Simulation summary

[r²SCAN50] AgZnVO4 (space group I-4, No. 82): calculated smallest valence-to-conduction band gap at the same k-point = 7.573 eV
[HSEsol] kesterite-type Cu2ZnSnSe4, shear strain of +3% between the [100] and [001] directions: calculated smallest valence-to-conduction band gap at the same k-point = 0.645 eV; vs experiment: unstrained Cu2ZnSnSe4 (tetragonal, I-4): band gap 1.0 eV
[HLE17] CdSc2O4 (space group Fd-3m, No. 227), at 4 GPa: calculated smallest valence-to-conduction band gap at the same k-point = 3.952 eV
[mBJ] Mg4TiSnO8 (space group P-1, No. 2): calculated smallest valence-to-conduction band gap at the same k-point = 3.945 eV